DD-PBE0 on HSE06 geometries predicts that N at the O position paired with N at the O position in ferroelectric orthorhombic hafnium(IV) oxide (charge +1, spin 1/2, on the O site with 3 Hf at a mean 2.10 Å and the O site with 3 Hf at a mean 2.10 Å, about C1 symmetry, nucleus: Hf with 6 O at 2.04 to 2.25 Å and 1 N at 2.35 Å, 3.2 Å from the atom with the most spin) (remark: the electron may be partly the host's own; the isotropic part lacks core polarization) has an isotropic ¹⁷⁷Hf hyperfine coupling a of 78.9 MHz and an axial ¹⁷⁷Hf hyperfine coupling b (A∥ = a + 2b) of 5.62 MHz.